Simulation summary

| formula | space group | system | method | remark | result |
|---|---|---|---|---|---|
| monoclinic hafnium dioxide | #14 | W$_{Hf}$-Ca$_{Hf}$, charge -2, spin 1, about C1 symmetry, nucleus: W with 7 O at 1.97 to 2.21 Å, part of the defect and with the most spin | hybrid DFT (HSE06) | - | net spin within the atom's Voronoi cell 1.493 electrons; PAW-sphere s spin population of the atom 0.070 electrons; spin-up minus spin-down p occupation in the atom's PAW sphere 0.005 electrons; d-projected spin magnetization within the atom's PAW sphere 1.418 electrons; f-electron spin density integrated over the atomic PAW sphere 0.001 electrons |
| 4H-silicon carbide | - | P$_{Si}$-B$_{C}$, 4H polytype, charge +1, spin 1/2, on the quasi-cubic site of C and the quasi-cubic site of Si, about C1 symmetry, nucleus: P with 3 C at 1.82 Å and 1 B at 1.87 Å, part of the defect, 1.87 Å from the atom with the most spin | r²SCAN on HSE06 geometries | - | net spin within the atom's Voronoi cell 0.003 electrons |
| diamond cubic Si | Fd-3m | S on Si's site next to Sn on Si's site, charge +1, spin 1/2, about C3v symmetry, nucleus: Si with 4 Si at 2.36 Å, 5.85 Å from the atom with the most spin, mean of 3 alike | DD-PBE0 on HSE06 geometries | probably depends on the cell's size | net spin within the atom's Voronoi cell 0.005 electrons |
| HZO | #7 | Ta$_{Hf}$-La$_{Hf}$, polar orthorhombic phase, Hf and Zr in alternate (001) planes, charge -1, spin 1/2, about C1 symmetry, nucleus: Hf with 7 O at 2.04 to 2.27 Å, 5.11 Å from the atom with the most spin | PBEsol on HSE06 geometries | - | net spin within the atom's Voronoi cell 0.001 electrons |
| zinc blende gallium(III) arsenide | - | Ga$_{As}$-As$_{Ga}$, charge +1, spin 1/2, about Cs symmetry, nucleus: As with 4 Ga at 2.45 to 2.46 Å, 3.97 Å from the atom with the most spin, mean of 2 alike | hybrid DFT (HSE06) | probably depends on the cell's size; sensitive to the k-mesh | net spin within the atom's Voronoi cell 0.020 electrons; spin-up minus spin-down p occupation in the atom's PAW sphere 0.011 electrons; d-projected spin magnetization within the atom's PAW sphere 0.001 electrons |